Computed values

Crystal, System, Functional, Remark, Result
N_O defect at the (11-20) 180° domain wall in R3c LiNbO3, "the Y wall, charge -1, defect at (0.25, 0.625, 0.875) of the non-polar parent's rhombohedral cell, one defect per 82 Å² of wall", HSE06 on r2SCAN+rVV10 geometries, "not checked against measurements; uncorrected for its images' field, which can attract the wall", "E_b (wall step through the defect, easier direction) 0.069 eV; E_a for the wall step through the defect, harder direction 0.176 eV; overall migration barrier of the domain wall past the defect in the easier direction 0.392 eV; overall DW propagation barrier across the defect site (harder direction) 0.429 eV"
substitutional Yb on the Al site at the 180° domain wall lying in the (10-10) plane of wurtzite AlN, "the zigzag inversion boundary IDB*, charge 0, one defect per 93 Å² of wall, wall moving held flat", HSE06 on r2SCAN+rVV10 geometries, not checked against measurements, "E_b (wall step through the defect, easier direction) 3.197 eV; E_a for the wall step through the defect, harder direction 3.320 eV; overall migration barrier of the domain wall past the defect in the easier direction 3.270 eV; overall DW propagation barrier across the defect site (harder direction) 3.320 eV; E_b of the pristine domain wall (same wall area) 3.071 eV"
Mg in place of Al at the 180° domain wall on (10-10) in wurtzite AlN, "the zigzag inversion boundary IDB*, at +4% biaxial strain across the polar axis, charge -1, one defect per 94 Å² of wall, wall moving held flat", r2SCAN on r2SCAN+rVV10 geometries, "not checked against measurements; uncorrected for its images' field, which can attract the wall", "E_b (wall step through the defect, easier direction) 1.895 eV; E_a for the wall step through the defect, harder direction 2.102 eV; overall migration barrier of the domain wall past the defect in the easier direction 2.184 eV; overall DW propagation barrier across the defect site (harder direction) 2.194 eV"
missing O atom at the (010) 180° domain wall of ferroelectric orthorhombic Hf0.5Zr0.5O2 (space group Pca2₁), "with the tetragonal pattern reversed and the polar layers in register, which is locally Pbca, cations ordered in planes that alternate along c, charge +1, defect at (0.25, 0.75, 0.25) of the non-polar parent's cell, 3-fold O site, one defect per 53 Å² of wall, wall moving with oxygen crossing the cation plane", LDA on r2SCAN+rVV10 geometries, "not checked against measurements; uncorrected for its images' field, which can attract the wall", "E_b (wall step through the defect, easier direction) 0.755 eV; E_a for the wall step through the defect, harder direction 0.855 eV; overall migration barrier of the domain wall past the defect in the easier direction 0.888 eV; overall DW propagation barrier across the defect site (harder direction) 0.892 eV"
S substituting for O at the 180° domain wall on (010) in ferroelectric orthorhombic (Pca2_1) Hf0.5Zr0.5O2, "with the tetragonal pattern reversed and the polar layers in register, which is locally Pbca, cations ordered in planes that alternate along c, charge 0, defect at (0.25, 0.75, 0.25) of the non-polar parent's cell, 3-fold O site, one defect per 53 Å² of wall, wall moving with oxygen crossing the cation plane", PBEsol on r2SCAN+rVV10 geometries, not checked against measurements, "E_b (wall step through the defect, easier direction) 0.655 eV; E_a for the wall step through the defect, harder direction 0.675 eV; overall migration barrier of the domain wall past the defect in the easier direction 0.790 eV; overall DW propagation barrier across the defect site (harder direction) 0.790 eV; E_b of the pristine domain wall (same wall area) 0.729 eV"
Zr substituting for Ti at the 180° domain wall on (100) in tetragonal PbTiO3, "with a and b clamped to SrTiO3, charge 0, defect at (0.5, 0.5, 0.5) of the non-polar parent's cell, one defect per 145 Å² of wall, wall moving held flat", r2SCAN+rVV10, not checked against measurements, "E_b (wall step through the defect, easier direction) 0.612 eV; E_a for the wall step through the defect, harder direction 0.613 eV; overall migration barrier of the domain wall past the defect in the easier direction 0.835 eV; overall DW propagation barrier across the defect site (harder direction) 0.835 eV; E_b of the pristine domain wall (same wall area) 0.753 eV"
F substituting for O at the 180° domain wall on (010) in ferroelectric orthorhombic (Pca2_1) Hf0.5Zr0.5O2, "with the tetragonal pattern reversed and the polar layers in register, which is locally Pbca, cations ordered in planes that alternate along c, charge +1, defect at (0.25, 0.25, 0.25) of the non-polar parent's cell, 4-fold O site, one defect per 53 Å² of wall, wall moving with oxygen crossing the cation plane", r2SCAN on r2SCAN+rVV10 geometries, "not checked against measurements; uncorrected for its images' field, which can attract the wall", "E_b (wall step through the defect, easier direction) 0.865 eV; E_a for the wall step through the defect, harder direction 0.901 eV; overall migration barrier of the domain wall past the defect in the easier direction 0.904 eV; overall DW propagation barrier across the defect site (harder direction) 0.919 eV"
missing O atom at the (010) 180° domain wall of ferroelectric orthorhombic HfO2 (space group Pca2₁), "with the tetragonal pattern reversed and the polar layers in register, which is locally Pbca, at +1% biaxial strain across the polar axis, charge +2, defect at (0.25, 0.25, 0.25) of the non-polar parent's cell, 4-fold O site, one defect per 53 Å² of wall, wall moving with oxygen crossing the cation plane", LDA on r2SCAN+rVV10 geometries, "not checked against measurements; uncorrected for its images' field, which can attract the wall", "E_b (wall step through the defect, easier direction) 1.204 eV; E_a for the wall step through the defect, harder direction 1.247 eV; overall migration barrier of the domain wall past the defect in the easier direction 1.296 eV; overall DW propagation barrier across the defect site (harder direction) 1.297 eV"
Ti in place of Al at the 180° domain wall on (21-30) in wurtzite AlN, "an IDB* with a kink every 2½ cells, whose step moves those kinks, charge +1, one defect per 82 Å² of wall", r2SCAN on r2SCAN+rVV10 geometries, "not checked against measurements; uncorrected for its images' field, which can attract the wall", "E_b (wall step through the defect, easier direction) 0.799 eV; E_a for the wall step through the defect, harder direction 0.799 eV; overall migration barrier of the domain wall past the defect in the easier direction 1.102 eV; overall DW propagation barrier across the defect site (harder direction) 1.144 eV"
As in place of N at the 180° domain wall on (10-10) in wurtzite GaN, "the zigzag inversion boundary IDB*, charge 0, one defect per 99 Å² of wall, wall moving held flat", r2SCAN on r2SCAN+rVV10 geometries, not checked against measurements, "E_b (wall step through the defect, easier direction) 3.498 eV; E_a for the wall step through the defect, harder direction 3.569 eV; overall migration barrier of the domain wall past the defect in the easier direction 3.683 eV; overall DW propagation barrier across the defect site (harder direction) 3.708 eV; E_b of the pristine domain wall (same wall area) 3.418 eV"
Ca substituting for Hf at the 180° domain wall on (010) in ferroelectric orthorhombic (Pca2_1) Hf0.5Zr0.5O2, "with the tetragonal pattern reversed and the polar layers in register, which is locally Pbca, cations ordered in planes that alternate along c, charge -2, defect at (0, 0, 0) of the non-polar parent's cell, one defect per 53 Å² of wall, wall moving with oxygen crossing the cation plane", PBEsol on r2SCAN+rVV10 geometries, "not checked against measurements; uncorrected for its images' field, which can attract the wall", "E_b (wall step through the defect, easier direction) 0.838 eV; E_a for the wall step through the defect, harder direction 0.893 eV; overall migration barrier of the domain wall past the defect in the easier direction 0.838 eV; overall DW propagation barrier across the defect site (harder direction) 0.899 eV"
Yb substituting for Hf at the 180° domain wall on (010) in ferroelectric orthorhombic (Pca2_1) Hf0.5Zr0.5O2, "with the tetragonal pattern reversed and the polar layers in register, which is locally Pbca, cations ordered in planes that alternate along c, charge -1, defect at (0, 0, 0) of the non-polar parent's cell, one defect per 53 Å² of wall, wall moving with oxygen crossing the cation plane", r2SCAN+rVV10, "not checked against measurements; uncorrected for its images' field, which can attract the wall", "E_b (wall step through the defect, easier direction) 0.828 eV; E_a for the wall step through the defect, harder direction 0.859 eV; overall migration barrier of the domain wall past the defect in the easier direction 0.828 eV; overall DW propagation barrier across the defect site (harder direction) 0.859 eV"
tetragonal Mn-doped PbTiO3 with the Mn_Ti–V_O pair sitting at its 180° (100) domain wall, "with a and b clamped to SrTiO3, charge 0, defect at (0.5, 0.5, 0.5) and (0.5, 0, 0.5) of the non-polar parent's cell, one defect per 65 Å² of wall, wall moving held flat", r2SCAN+rVV10, not checked against measurements, "E_b (wall step through the defect, easier direction) 0.107 eV; E_a for the wall step through the defect, harder direction 0.107 eV; overall migration barrier of the domain wall past the defect in the easier direction 0.775 eV; overall DW propagation barrier across the defect site (harder direction) 0.776 eV; E_b of the pristine domain wall (same wall area) 0.317 eV"
Zr substituting for Hf at the 180° domain wall on (010) in ferroelectric orthorhombic (Pca2_1) HfO2, "with the tetragonal pattern kept and the polar layers in register, at -1% biaxial strain across the polar axis, charge 0, defect at (0, 0, 0) of the non-polar parent's cell, one defect per 53 Å² of wall, wall moving with oxygen staying in its cation tetrahedron", r2SCAN on r2SCAN+rVV10 geometries, not checked against measurements, "E_b (wall step through the defect, easier direction) 0.184 eV; E_a for the wall step through the defect, harder direction 0.221 eV; overall migration barrier of the domain wall past the defect in the easier direction 0.268 eV; overall DW propagation barrier across the defect site (harder direction) 0.271 eV; E_b of the pristine domain wall (same wall area) 0.235 eV"
Al substituting for Hf at the 180° domain wall on (010) in ferroelectric orthorhombic (Pca2_1) Hf0.5Zr0.5O2, "with the tetragonal pattern reversed and the polar layers in register, which is locally Pbca, cations ordered in planes that alternate along c, at +1% biaxial strain across the polar axis, charge -1, defect at (0, 0, 0) of the non-polar parent's cell, one defect per 53 Å² of wall, wall moving with oxygen crossing the cation plane", LDA on r2SCAN+rVV10 geometries, "not checked against measurements; uncorrected for its images' field, which can attract the wall", "E_b (wall step through the defect, easier direction) 0.623 eV; E_a for the wall step through the defect, harder direction 0.832 eV; overall migration barrier of the domain wall past the defect in the easier direction 1.017 eV; overall DW propagation barrier across the defect site (harder direction) 1.018 eV"
Y substituting for Hf at the 180° domain wall on (110) in ferroelectric orthorhombic (Pca2_1) Hf0.5Zr0.5O2, "with the tetragonal pattern reversed and the polar layers in register, cations ordered in planes that alternate along c, charge -1, defect at (0.5, 0.5, 0) of the non-polar parent's cell, one defect per 74 Å² of wall, wall moving with oxygen crossing the cation plane", r2SCAN on r2SCAN+rVV10 geometries, "not checked against measurements; depends on the cell's width; uncorrected for its images' field, which can attract the wall", "E_b (wall step through the defect, easier direction) 0.219 eV; E_a for the wall step through the defect, harder direction 0.375 eV; overall migration barrier of the domain wall past the defect in the easier direction 0.379 eV; overall DW propagation barrier across the defect site (harder direction) 0.386 eV"
proton bonded to O at the 180° domain wall on (100) in polar orthorhombic (Pca2₁) ZrO2, "with the tetragonal pattern reversed and the polar layers in register, charge +1, defect at (0.25, 0.75, 0.25) of the non-polar parent's cell, 3-fold O site, one defect per 51 Å² of wall, wall moving with oxygen crossing the cation plane", PBEsol on r2SCAN+rVV10 geometries, "not checked against measurements; uncorrected for its images' field, which can attract the wall", "E_b (wall step through the defect, easier direction) 0.000 eV; E_a for the wall step through the defect, harder direction 0.162 eV; overall migration barrier of the domain wall past the defect in the easier direction 0.392 eV; overall DW propagation barrier across the defect site (harder direction) 0.402 eV"
In in place of Al at the 180° domain wall on (21-30) in wurtzite AlN, "an IDB* with a kink every 2½ cells, whose step moves those kinks, charge 0, one defect per 82 Å² of wall", PBEsol on r2SCAN+rVV10 geometries, not checked against measurements, "E_b (wall step through the defect, easier direction) 0.884 eV; E_a for the wall step through the defect, harder direction 0.895 eV; overall migration barrier of the domain wall past the defect in the easier direction 1.177 eV; overall DW propagation barrier across the defect site (harder direction) 1.184 eV; E_b of the pristine domain wall (same wall area) 0.940 eV"
substitutional Er on the Al site at the 180° domain wall lying in the (10-10) plane of wurtzite AlN, "the zigzag inversion boundary IDB*, charge 0, one defect per 93 Å² of wall, wall moving held flat", r2SCAN+rVV10, not checked against measurements, "E_b (wall step through the defect, easier direction) 3.249 eV; E_a for the wall step through the defect, harder direction 3.370 eV; overall migration barrier of the domain wall past the defect in the easier direction 3.338 eV; overall DW propagation barrier across the defect site (harder direction) 3.370 eV; E_b of the pristine domain wall (same wall area) 3.109 eV"
Er substituting for Hf at the 180° domain wall on (010) in ferroelectric orthorhombic (Pca2_1) Hf0.5Zr0.5O2, "with the tetragonal pattern reversed and the polar layers in register, which is locally Pbca, cations ordered in planes that alternate along c, charge -1, defect at (0, 0, 0) of the non-polar parent's cell, one defect per 53 Å² of wall, wall moving with oxygen crossing the cation plane", PBEsol on r2SCAN+rVV10 geometries, "not checked against measurements; uncorrected for its images' field, which can attract the wall", "E_b (wall step through the defect, easier direction) 0.810 eV; E_a for the wall step through the defect, harder direction 0.846 eV; overall migration barrier of the domain wall past the defect in the easier direction 0.810 eV; overall DW propagation barrier across the defect site (harder direction) 0.846 eV"
W_Nb defect at the (11-20) 180° domain wall in R3c LiNbO3, "the Y wall, charge +1, defect at (0, 0, 0) of the non-polar parent's rhombohedral cell, one defect per 82 Å² of wall", r2SCAN on r2SCAN+rVV10 geometries, "not checked against measurements; uncorrected for its images' field, which can attract the wall", "E_b (wall step through the defect, easier direction) 0.225 eV; E_a for the wall step through the defect, harder direction 0.227 eV; overall migration barrier of the domain wall past the defect in the easier direction 0.225 eV; overall DW propagation barrier across the defect site (harder direction) 0.227 eV"
La_Zr + V_O complex at the (010)-plane 180° domain wall in Pca2₁ orthorhombic ZrO2, "with the tetragonal pattern reversed and the polar layers in register, which is locally Pbca, charge +1, defect at (0, 0, 0) and (-0.25, -0.25, -0.25) of the non-polar parent's cell, 3-fold O site, one defect per 54 Å² of wall, wall moving with oxygen crossing the cation plane", LDA on r2SCAN+rVV10 geometries, "not checked against measurements; the defect changes its form as the wall passes; a layer can be half reversed, so the wall's places are only nominal; uncorrected for its images' field, which can attract the wall", "E_b (wall step through the defect, easier direction) 0.645 eV; E_a for the wall step through the defect, harder direction 1.850 eV; overall migration barrier of the domain wall past the defect in the easier direction 0.782 eV; overall DW propagation barrier across the defect site (harder direction) 1.981 eV"
missing O atom at the (010) 180° domain wall of ferroelectric orthorhombic ZrO2 (space group Pca2₁), "with the tetragonal pattern reversed and the polar layers in register, which is locally Pbca, charge 0, defect at (0.25, 0.25, 0.25) of the non-polar parent's cell, 4-fold O site, one defect per 54 Å² of wall, wall moving with oxygen crossing the cation plane", PBEsol on r2SCAN+rVV10 geometries, not checked against measurements, "E_b (wall step through the defect, easier direction) 0.669 eV; E_a for the wall step through the defect, harder direction 0.693 eV; overall migration barrier of the domain wall past the defect in the easier direction 0.678 eV; overall DW propagation barrier across the defect site (harder direction) 0.693 eV; E_b of the pristine domain wall (same wall area) 0.650 eV"
substitutional Ti on the Ga site at the 180° domain wall lying in the (10-10) plane of wurtzite GaN, "the zigzag inversion boundary IDB*, charge +1, one defect per 99 Å² of wall, wall moving held flat", HSE06 on r2SCAN+rVV10 geometries, "not checked against measurements; uncorrected for its images' field, which can attract the wall", "E_b (wall step through the defect, easier direction) 3.044 eV; E_a for the wall step through the defect, harder direction 3.093 eV; overall migration barrier of the domain wall past the defect in the easier direction 3.565 eV; overall DW propagation barrier across the defect site (harder direction) 3.588 eV"
vacancy of Ba paired with a vacancy of O at the 180° domain wall on (100) in tetragonal BaTiO3, "with a and b clamped to SrTiO3, charge 0, defect at (0, 0, 0) and (-0.5, -0.5, 0) of the non-polar parent's cell, one defect per 65 Å² of wall, wall moving held flat", r2SCAN on r2SCAN+rVV10 geometries, not checked against measurements; the defect partly reverses its neighbours, "E_b (wall step through the defect, easier direction) 0.180 eV; E_a for the wall step through the defect, harder direction 0.193 eV; overall migration barrier of the domain wall past the defect in the easier direction 0.364 eV; overall DW propagation barrier across the defect site (harder direction) 0.401 eV"
substitutional Nd on the Al site at the 180° domain wall lying in the (11-20) plane of wurtzite AlN, "the armchair inversion boundary, charge 0, one defect per 107 Å² of wall, wall moving held flat", r2SCAN on r2SCAN+rVV10 geometries, not checked against measurements, "E_b (wall step through the defect, easier direction) 1.875 eV; E_a for the wall step through the defect, harder direction 1.875 eV; overall migration barrier of the domain wall past the defect in the easier direction 2.247 eV; overall DW propagation barrier across the defect site (harder direction) 2.247 eV; E_b of the pristine domain wall (same wall area) 2.048 eV"
substitutional Y on the Al site at the 180° domain wall lying in the (10-10) plane of wurtzite AlN, "the zigzag inversion boundary IDB*, charge 0, one defect per 185 Å² of wall, wall moving held flat", r2SCAN+rVV10, not checked against measurements, "E_b (wall step through the defect, easier direction) 5.965 eV; E_a for the wall step through the defect, harder direction 6.145 eV; overall migration barrier of the domain wall past the defect in the easier direction 6.118 eV; overall DW propagation barrier across the defect site (harder direction) 6.145 eV; E_b of the pristine domain wall (same wall area) 6.034 eV"
Sc in place of Ga paired with O in place of N at the 180° domain wall on (21-30) in wurtzite GaN, "an IDB* with a kink every 2½ cells, whose step moves those kinks, charge +1, defect at (0.333, 0.667, 0) and (0.333, 0.667, -0.5) of the non-polar parent's cell, one defect per 87 Å² of wall", PBEsol on r2SCAN+rVV10 geometries, "not checked against measurements; uncorrected for its images' field, which can attract the wall", "E_b (wall step through the defect, easier direction) 0.685 eV; E_a for the wall step through the defect, harder direction 0.840 eV; overall migration barrier of the domain wall past the defect in the easier direction 1.240 eV; overall DW propagation barrier across the defect site (harder direction) 1.485 eV"
substitutional Zn on the Al site at the 180° domain wall lying in the (10-10) plane of wurtzite AlN, "the zigzag inversion boundary IDB*, charge -1, one defect per 93 Å² of wall, wall moving held flat", r2SCAN on r2SCAN+rVV10 geometries, "not checked against measurements; uncorrected for its images' field, which can attract the wall", "E_b (wall step through the defect, easier direction) 3.029 eV; E_a for the wall step through the defect, harder direction 3.256 eV; overall migration barrier of the domain wall past the defect in the easier direction 3.256 eV; overall DW propagation barrier across the defect site (harder direction) 3.258 eV"
La in place of Hf at the 180° domain wall on (100) in polar orthorhombic (Pca21) Hf0.5Zr0.5O2, "with the tetragonal pattern kept and the polar layers in register, cations ordered in planes that alternate along c, charge -1, defect at (0, 0, 0) of the non-polar parent's cell, one defect per 51 Å² of wall, wall moving with oxygen staying in its cation tetrahedron", HSE06 on r2SCAN+rVV10 geometries, "not checked against measurements; the fixed cell favours places midway through a step; depends on the cell's width; uncorrected for its images' field, which can attract the wall", "E_b (wall step through the defect, easier direction) 0.000 eV; E_a for the wall step through the defect, harder direction 0.000 eV; overall migration barrier of the domain wall past the defect in the easier direction 0.386 eV; overall DW propagation barrier across the defect site (harder direction) 0.395 eV"
Ce in place of Zr at the 180° domain wall on (010) in polar orthorhombic (Pca21) ZrO2, "with the tetragonal pattern kept and the polar layers in register, charge 0, defect at (0, 0, 0) of the non-polar parent's cell, one defect per 54 Å² of wall, wall moving with oxygen staying in its cation tetrahedron", r2SCAN+rVV10, not checked against measurements, "E_b (wall step through the defect, easier direction) 0.069 eV; E_a for the wall step through the defect, harder direction 0.175 eV; overall migration barrier of the domain wall past the defect in the easier direction 0.362 eV; overall DW propagation barrier across the defect site (harder direction) 0.362 eV; E_b of the pristine domain wall (same wall area) 0.096 eV"
F in place of N at the 180° domain wall on (10-10) in wurtzite GaN, "the zigzag inversion boundary IDB*, charge +2, one defect per 99 Å² of wall, wall moving held flat", r2SCAN on r2SCAN+rVV10 geometries, "not checked against measurements; uncorrected for its images' field, which can attract the wall", "E_b (wall step through the defect, easier direction) 2.812 eV; E_a for the wall step through the defect, harder direction 3.398 eV; overall migration barrier of the domain wall past the defect in the easier direction 3.786 eV; overall DW propagation barrier across the defect site (harder direction) 3.833 eV"